DFT results

Q: What does HSE06 give for L12 TiPd3 in Pm-3m (r2SCAN structure)?
A: The resistivity–mean free path product, constant-λ approximation is 31.6 ×10⁻¹⁶ Ω m².

Task: estimate the r2SCAN + SOC result for cubic Pd$_{3}$Ga$_{7}$ in Im$\bar{3}$m (at the r2SCAN equilibrium geometry).
Answer: resistivity–mean free path product, constant-λ approximation 17.6 ×10⁻¹⁶ Ω m²

Q: What does r²SCAN give for Mg in I4/mmm (r2SCAN structure) (remark: in the main functional it relaxed into a higher symmetry; the lattice has imaginary phonons at 295 K in one or more functionals)?
A: The (ρ₀λ)_a, constant mean free path is 8.16 ×10⁻¹⁶ Ω m², the ρ₀λ product along c (constant mean free path approximation) is 8.17 ×10⁻¹⁶ Ω m² and the resistivity scaling figure of merit ρλ (constant-λ approximation, from orientation-averaged σ) is 8.16 ×10⁻¹⁶ Ω m².

Task: estimate the PBEsol result for orthorhombic Zr$_{2}$CuSi$_{4}$ in Cmcm (structure optimized with r2SCAN, axes chosen so that b > a > c).
Answer: (ρ₀λ)_a, constant mean free path 17.2 ×10⁻¹⁶ Ω m², (ρ₀λ)_b, constant mean free path 52.3 ×10⁻¹⁶ Ω m², ρ₀λ product along c (constant mean free path approximation) 20.6 ×10⁻¹⁶ Ω m² and resistivity scaling figure of merit ρλ (constant-λ approximation, from orientation-averaged σ) 23.8 ×10⁻¹⁶ Ω m²

Q: What does r²SCAN give for La3Pd4Zn4 in Immm (r2SCAN structure, axes a < b < c)?
A: The (ρ₀λ)_a, constant mean free path is 12.9 ×10⁻¹⁶ Ω m², the (ρ₀λ)_b, constant mean free path is 19.0 ×10⁻¹⁶ Ω m², the ρ₀λ product along c (constant mean free path approximation) is 25.6 ×10⁻¹⁶ Ω m² and the resistivity scaling figure of merit ρλ (constant-λ approximation, from orientation-averaged σ) is 17.7 ×10⁻¹⁶ Ω m².

Task: estimate the RPBE result for L21 Ru$_{2}$NbAl (remark: not checked against measurements; it has a gap in HSE06, so may be no metal).
Answer: resistivity–mean free path product, constant-λ approximation 122 ×10⁻¹⁶ Ω m²

Task: estimate the HSE06 result for B33 ZrAl (remark: not checked against measurements).
Answer: (ρ₀λ)_a, constant mean free path 7.31 ×10⁻¹⁶ Ω m², (ρ₀λ)_b, constant mean free path 23.3 ×10⁻¹⁶ Ω m², ρ₀λ product along c (constant mean free path approximation) 21.5 ×10⁻¹⁶ Ω m² and direction-averaged ρ₀λ product (constant mean free path approximation) 13.3 ×10⁻¹⁶ Ω m²

Task: estimate the r2SCAN + SOC result for monoclinic Hf$_{2}$CoP in P2$_{1}$/m (r2SCAN-optimized geometry with lattice parameters b < a < c).
Answer: resistivity scaling figure of merit ρλ (constant-λ approximation, from orientation-averaged σ) 15.4 ×10⁻¹⁶ Ω m²

Task: estimate the LAK result for La3Ir2 in R-3 (r2SCAN structure) (remark: the structure isn't fully relaxed).
Answer: (ρ₀λ)_a, constant mean free path 27.8 ×10⁻¹⁶ Ω m², ρ₀λ product along c (constant mean free path approximation) 33.9 ×10⁻¹⁶ Ω m² and resistivity scaling figure of merit ρλ (constant-λ approximation, from orientation-averaged σ) 29.5 ×10⁻¹⁶ Ω m²

Q: What does HSE06 give for NaTl-type LiZn in Fd$\bar{3}$m (at the r2SCAN equilibrium geometry)?
A: The resistivity–mean free path product, constant-λ approximation is 8.41 ×10⁻¹⁶ Ω m².

Q: What does LAK give for orthorhombic Ca$_{3}$Al$_{2}$Si$_{2}$ in Immm (structure optimized with r2SCAN, axes chosen so that c > b > a)?
A: The (ρ₀λ)_a, constant mean free path is 23.1 ×10⁻¹⁶ Ω m², the (ρ₀λ)_b, constant mean free path is 30.4 ×10⁻¹⁶ Ω m², the ρ₀λ product along c (constant mean free path approximation) is 309 ×10⁻¹⁶ Ω m² and the resistivity scaling figure of merit ρλ (constant-λ approximation, from orientation-averaged σ) is 37.8 ×10⁻¹⁶ Ω m².

Task: estimate the r2SCAN + SOC result for hexagonal Ni$_{2}$SbTe$_{2}$ in P6$_{3}$/mmc (at the r2SCAN equilibrium geometry) (remark: without dispersion, so weakly bound layers or chains may lie too far apart).
Answer: (ρ₀λ)_a, constant mean free path 17.1 ×10⁻¹⁶ Ω m², ρ₀λ product along c (constant mean free path approximation) 70.9 ×10⁻¹⁶ Ω m² and resistivity scaling figure of merit ρλ (constant-λ approximation, from orientation-averaged σ) 22.9 ×10⁻¹⁶ Ω m²

Task: estimate the r²SCAN result for hexagonal Zr$_{5}$Ir$_{3}$ in P6$_{3}$/mcm (at the r2SCAN equilibrium geometry).
Answer: (ρ₀λ)_a, constant mean free path 29.2 ×10⁻¹⁶ Ω m², ρ₀λ product along c (constant mean free path approximation) 11.0 ×10⁻¹⁶ Ω m² and resistivity scaling figure of merit ρλ (constant-λ approximation, from orientation-averaged σ) 18.8 ×10⁻¹⁶ Ω m²

Task: estimate the r2SCAN + SOC result for cubic Sr$_{4}$Bi$_{3}$ in I$\bar{4}$3d (at the r2SCAN equilibrium geometry) (remark: without dispersion, so weakly bound layers or chains may lie too far apart).
Answer: resistivity–mean free path product, constant-λ approximation 75.0 ×10⁻¹⁶ Ω m²

Task: estimate the r2SCAN + SOC result for Nb2Se3 in P21/m (r2SCAN structure, axes b < a < c).
Answer: resistivity scaling figure of merit ρλ (constant-λ approximation, from orientation-averaged σ) 48.1 ×10⁻¹⁶ Ω m²

Q: What does HSE06 give for orthorhombic Ni$_{5}$Al$_{3}$ in Cmmm (structure optimized with r2SCAN, axes chosen so that b > a > c)?
A: The (ρ₀λ)_a, constant mean free path is 10.2 ×10⁻¹⁶ Ω m², the (ρ₀λ)_b, constant mean free path is 18.2 ×10⁻¹⁶ Ω m², the ρ₀λ product along c (constant mean free path approximation) is 12.4 ×10⁻¹⁶ Ω m² and the resistivity scaling figure of merit ρλ (constant-λ approximation, from orientation-averaged σ) is 12.8 ×10⁻¹⁶ Ω m².